Computed values

| crystal | symmetry | system | method | remark | result |
|---|---|---|---|---|---|
| Hf2MoRu | P4/mmm | Mn substituting for Ru, 1 in 8 | PET-OMat-S (machine-learned potential) | - | substitution energy E_sub 1.37 eV |
| AuTi4Zn | P4/mmm, No. 123 | (1 1 0) facet, film thickness 6.4 Å | r2SCAN+SOC | - | computed bandgap energy 0.00 eV |
| LaVOSe2 | C2/m | (010) surface, 7.8 Å film | GGA-PBEsol | - | surface energy σ 0.88 J/m^2 |
| CaRhZn | C2/m | Ag substituting for Zn, 1 in 12 | r2SCAN+D3(BJ) | - | DOS near E_F (about ±0.4 eV) 0.529 states/eV per atom |
| IrCo | P-3m1 | (10-11) surface, 6.6 Å film | HISS | - | DOS near E_F (about ±0.2 eV) 0.411 states/eV per atom; spin polarization near E_F 0.35 %; largest local magnetic moment (spin contribution) 2.262 Bohr magnetons |
| KNaPdS2 | Cmc2_1, No. 36 | (0 1 0) facet, film thickness 22.0 Å | GGA-PBEsol | - | ionization energy 3.61 eV |
| Al4Co2Ni3Ti | P4mm, No. 99 | zinc-on-aluminum substitution (site 2 of 4), x_Zn = 12.5% | GGA-PBEsol | - | DOS near E_F (about ±0.4 eV) 0.640 states/eV per atom; spin polarization near E_F 3.82 %; net spin magnetic moment per cell 0.779 Bohr magnetons; largest local magnetic moment (spin contribution) 0.251 Bohr magnetons |
| ordered Hf2CSi0.5Ge0.5 | P-6m2, No. 187 | - | rev-vdW-DF2 | - | DOS near E_F (about ±0.2 eV) 0.336 states/eV per atom |
| Co3Ti | I4/mmm, No. 139 | - | PBEsol+DMFT | - | largest screened d-shell local moment in the paramagnetic phase 0.432 Bohr magnetons; mass enhancement factor 1.696 |
| Gd2Ti2O7 | Fd-3m | P substituting for O (next to 4 Gd), 1 in 28 | r²SCAN | - | substitution energy E_sub 9.85 eV |
| IrNbTa2 | P4_2/mmc, No. 131 | platinum-on-iridium substitution, site fraction 1/8 | optB88-vdW | doubtful: it includes the strain energy of another functional's geometry | substitution energy E_sub 0.10 eV |
| GaRh5Y6 | Immm, No. 71 | (0 0 1) facet, film thickness 21.7 Å | GGA-PBEsol | - | DOS near E_F (about ±0.2 eV) 0.607 states/eV per atom |
| In4Ir3Rh | I4/mmm, No. 139 | (1 0 0) facet, film thickness 11.4 Å | GGA-PBEsol | - | surface energy σ 1.20 J/m^2 |
| SbS2 | C2/m | - | HISS | - | computed bandgap energy 2.10 eV |
| Al2OTi6 | P-3m1, No. 164 | (0001) facet, film thickness 9.3 Å | vdW-DF-C09 | doubtful: it includes the strain energy of another functional's geometry | surface energy σ 2.66 J/m^2 |
| BCoLaN | P4/nmm, No. 129 | (1 0 0) facet, film thickness 9.2 Å | HSE | - | WF 2.90 eV |
| Mo3NbS4Se4 | Pmm2, No. 25 | tellurium-on-selenium substitution (next to 3 Mo), site fraction 1/8 | r2SCAN+D3(BJ) | - | substitution energy E_sub 0.68 eV |
| TiAl | R-3m | (10-11) surface, 10.0 Å film | LDA | doubtful: it includes the strain energy of another functional's geometry | surface energy σ 1.60 J/m^2 |
| Pb3SeTe2 | Pmmn, No. 59 | - | LDA | - | computed bandgap energy 0.55 eV |
| LiCd2GaSeS3 | Cm | - | GGA-PBEsol | - | v_L (polycrystal) 4.179 km s⁻¹; transverse acoustic velocity v_T in polycrystalline form 2.059 km s⁻¹; θ_D from elastic constants 241.5 K |
| FePt3 | P4/mmm, No. 123 | hafnium-on-iron substitution, site fraction 1/8 | GGA-PBEsol | - | substitution energy E_sub -3.41 eV |
| Ag3AuSe2 | R32, No. 155 | - | GGA-PBEsol | - | DOS near E_F (about ±0.4 eV) 0.096 states/eV per atom |
| Co2AgSn4 | R-3m | - | PBEsol+DMFT | - | largest screened d-shell local moment in the paramagnetic phase 0.142 Bohr magnetons; largest instantaneous d-shell magnetic moment 1.347 Bohr magnetons; mass enhancement factor 1.268 |
| Al4C6Hf2Zr | R-3m, No. 166 | zinc-on-aluminum substitution (site 1 of 2), site fraction 1/16 | r2SCAN+SOC | doubtful: it includes the strain energy of another functional's geometry | substitution energy E_sub 2.16 eV |